{"compound": "Ba2AlBiO6", "space_group": "Fm-3m", "method": "SG4", "vL (polycrystal) [km s⁻¹]": 5.866, "transverse elastic wave velocity in the polycrystal [km s⁻¹]": 3.463, "Debye characteristic temperature from elastic data [K]": 482.2}
{"compound": "Pt₃PdSe₈", "space_group": "R3̄, rhombohedral", "method": "r²SCAN", "vL (polycrystal) [km s⁻¹]": 4.043, "transverse elastic wave velocity in the polycrystal [km s⁻¹]": 1.790, "Debye characteristic temperature from elastic data [K]": 222.4}
{"compound": "AgPdZrMg", "space_group": "F4̄3m, cubic", "method": "PET-MAD-S 1.6 (machine-learned potential)", "vL (polycrystal) [km s⁻¹]": 4.155, "transverse elastic wave velocity in the polycrystal [km s⁻¹]": 1.882, "Debye characteristic temperature from elastic data [K]": 240.7}
{"compound": "HfZn3AlGa2", "space_group": "C2/m", "method": "PBEsol", "vL (polycrystal) [km s⁻¹]": 4.651, "transverse elastic wave velocity in the polycrystal [km s⁻¹]": 2.675, "Debye characteristic temperature from elastic data [K]": 340.9}